Mg4NbSbAs6 [Cm] by LAK (remark: doubtful) → orientationally averaged effective hole mass (harmonic average) 0.863 mₑ
yttrium scandium gallium nitride YSc3GaN5 [Imm2] by DFT (PBEsol) → orientationally averaged effective hole mass (harmonic average) 0.428 mₑ
aluminum gallium selenide Al3GaSe6 [Cm] by DFT (r2SCAN) → orientationally averaged effective hole mass (harmonic average) 0.570 mₑ, excess enthalpy over a mechanical mixture of I41md Ga2Se3 and I41md Al2Se3 1.484 meV per atom
cesium indium bromide Cs3InBr4 [I4/mmm] by r²SCAN-L → orientationally averaged effective hole mass (harmonic average) 0.733 mₑ
AlGa3Ge2O10 [Cm] by DFT (PBEsol) (remark: doubtful) → orientationally averaged effective hole mass (harmonic average) 1.745 mₑ
Ba2Bi2O2Te3 [C2/m] by DFT (PBEsol) (remark: doubtful) → orientationally averaged effective hole mass (harmonic average) 0.313 mₑ
SnPb2TeO4Br2 [Amm2] by MS0 → orientationally averaged effective hole mass (harmonic average) 1.264 mₑ
Al4InAs2Sb3 [Cm] by DFT (r2SCAN) → orientationally averaged effective hole mass (harmonic average) 0.197 mₑ, excess enthalpy over a mechanical mixture of Cm In5As2Sb3 and Cm Al5As2Sb3 5.593 meV per atom
calcium magnesium fluoride CaMgF4 [P4/mmm] by hybrid DFT (HSE06) → orientationally averaged effective hole mass (harmonic average) 1.931 mₑ, excess enthalpy over a mechanical mixture of Fm-3m CaF2 and Fm-3m MgF2 52.26 meV per atom
CaTlTeI [R3m] by rVV10 → orientationally averaged effective hole mass (harmonic average) 0.447 mₑ, VRH shear modulus G 10.51 GPa, E_VRH 27.30 GPa, elastic modulus C11 35.84 GPa, elastic modulus C12 15.89 GPa
BiSb3S3Te3 [Pm] by r²SCAN+D3(BJ) (remark: doubtful: the gap is so narrow that the bands may be inverted) → orientationally averaged effective hole mass (harmonic average) 0.148 mₑ
gadolinium yttrium scandium oxide GdY3Sc4O12 [Pm] by hybrid DFT (HSE06) → orientationally averaged effective hole mass (harmonic average) 0.965 mₑ, largest local magnetic moment (spin contribution) 6.928 Bohr magnetons, excess enthalpy over a mechanical mixture of Pnma GdScO3 and Pnma YScO3 0.588 meV per atom
Ga2AlBAs4 [Cm] by DFT (LDA) → orientationally averaged effective hole mass (harmonic average) 0.132 mₑ
HfZrMo4O16 [C2] by HLE17 → orientationally averaged effective hole mass (harmonic average) 2.300 mₑ
Pb4CdS3Se2 [I4mm] by TPSS → orientationally averaged effective hole mass (harmonic average) 0.241 mₑ
Hf3Zr2S4Se6 [Cm], freestanding sheet, 1-layer-thick film by rVV10 → orientationally averaged effective hole mass (harmonic average) 0.205 mₑ